Formula & Space group & Method & Computed VBM–CBM gap [eV] & observed \\
\hline
SrCo2GeO6 & P-1 & r²SCAN+U & 2.72 & - \\
Rb2ThIrO6 & R3 & HSE06 hybrid DFT & 2.12 & - \\
TaOsIr & Imm2 & r2SCAN meta-GGA & 0.00 & - \\
HgW6O18 & Pmc2_1 & HSE06 hybrid DFT & 0.88 & - \\
Cu15Fe3Sc16Ti2O37N2 & P-62m & r²SCAN+U & 1.14 & - \\
ZnSc2CrO6 & P2_1/c & r²SCAN+U & 0.90 & - \\
Ba7ScHf6O20(OH) & P1 & r2SCAN meta-GGA & 4.12 & - \\
CuSc3O6 & C2/m & r2SCAN meta-GGA & 0.73 & - \\
ZnGe2(NH3)2(CH3)2SeS3 & P1 & GW (G₀W₀@r²SCAN) & 5.02 & - \\
YHfSnN3 & P4/nmm & r²SCAN+rVV10 & 0.00 & - \\
BaSi2 & Pbcm & LAK & 1.61 & BaSi2 (Pnma): band gap 1.3 eV \\
monoclinic CuO & C2/c & HSE06 hybrid DFT & 2.60 & - \\